PBEsol+DMFT gives NaLiNb2S4 (P-3m1) a largest local d moment surviving at long times in the paramagnet of 0.000 μ_B and a maximum short-time (τ = 0) d-shell moment of 1.653 μ_B.

PBEsol+DMFT predicts that A15 Nb3Sn (Pm-3n) (-3% biaxial strain in the (110) plane) has a largest local d moment surviving at long times in the paramagnet of 0.169 μ_B, a maximum short-time (τ = 0) d-shell moment of 1.741 μ_B and an effective mass enhancement of 1.119.

PBEsol+DMFT gives Nb4O5 (I4/m) a largest local d moment surviving at long times in the paramagnet of 0.079 μ_B, a maximum short-time (τ = 0) d-shell moment of 1.546 μ_B and an effective mass enhancement of 1.137.

PBEsol+DMFT gives TaNiGa (Cmcm) a largest local d moment surviving at long times in the paramagnet of 0.039 μ_B, a maximum short-time (τ = 0) d-shell moment of 1.008 μ_B and an effective mass enhancement of 1.129.